LDA run on beta-NiGa finished: density of states N(E) averaged over approximately E_F ± 0.2 eV = 0.415 states/eV per atom, mean Fermi speed = 7.441 10⁵ m/s, Hill shear modulus = 46.64 GPa, VRH Young's modulus = 129.1 GPa, elastic constant C11 = 204.4 GPa, elastic constant C12 = 174.8 GPa
PBE run on Pb2ZrRuO6 [P4/mmm] finished: mean atomic volume = 14 Å³ per atom